adsorbate-free Ir(111) surface, ordered monolayer of the alkyne C6H10 (R-C≡CH → RCC* + ½ H2, R = butyl), areal density 3.93 nm⁻², 1-molecule supercell
functional: rev-vdW-DF2
remark: not checked against measurements
work function Φ of the uncoated substrate: 5.78 eV